Computed values

At the r2SCAN level, Sc6Ir2B in Fm-3m shows a magnetic moment of 0.0 μB per atom.